Calculations on Ir4Cu3Ni (Fmm2, No. 42) with TM (remark: doubtful: it includes the strain energy of another functional's geometry) yield an energy relative to the composition-weighted average of IrNi and IrCu in their Pmmn forms of 8.145 meV/atom.